Computed values

r2SCAN+rVV10 predicts that polar orthorhombic (Pca21) ZrO2 with La on 12.5% of the cation sites and F on 6.25% of the anion sites (stress-free, one quasi-random Zr28La4O60F4 cell) has an effective coordination number around La of 7.1, a mean bond distance of La to its bonded neighbours of 2.410 angstrom, an effective coordination number around Zr of 6.6, a mean bond distance of Zr to its bonded neighbours of 2.146 angstrom, an effective coordination number around O of 3.2 and a mean bond distance of O to its bonded neighbours of 2.155 angstrom.
r2SCAN+rVV10 predicts that antipolar orthorhombic HfO2 (Pbca) with 3.12 cat.% La, 3.12 cat.% Sc and charge-compensating oxygen vacancies (1.56% of O sites) (0 GPa, Hf30LaScO63 quasirandom supercell, single configuration) has an effective coordination number around La of 6.3, a mean bond distance of La to its bonded neighbours of 2.398 angstrom, an effective coordination number around Hf of 6.7, a mean bond distance of Hf to its bonded neighbours of 2.130 angstrom, an effective coordination number around Sc of 6.7 and a mean bond distance of Sc to its bonded neighbours of 2.165 angstrom.
r2SCAN+rVV10 predicts that polar orthorhombic (Pca21) Hf0.5Zr0.5O2 with La on 6.25% of the cation sites and compensating vacancies on 1.56% of the O sites (clamped to the polar phase's (001) plane at +1% biaxial strain, in its own lowest orientation, one quasi-random Hf15Zr15La2O63 cell) has an effective coordination number around La of 6.5, a mean bond distance of La to its bonded neighbours of 2.397 angstrom, an effective coordination number around Hf of 6.7, a mean bond distance of Hf to its bonded neighbours of 2.135 angstrom, an effective coordination number around Zr of 6.5 and a mean bond distance of Zr to its bonded neighbours of 2.143 angstrom.
r2SCAN+rVV10 gives monoclinic (P21/c) ZrO2 with La on 3.12% of the cation sites, Y on 3.12% of the cation sites and compensating vacancies on 1.56% of the O sites (stress-free, one quasi-random Zr30LaYO63 cell) an effective coordination number around La of 5.8, a mean bond distance of La to its bonded neighbours of 2.365 angstrom, an effective coordination number around Zr of 6.6, a mean bond distance of Zr to its bonded neighbours of 2.141 angstrom, an effective coordination number around Y of 6.8 and a mean bond distance of Y to its bonded neighbours of 2.258 angstrom.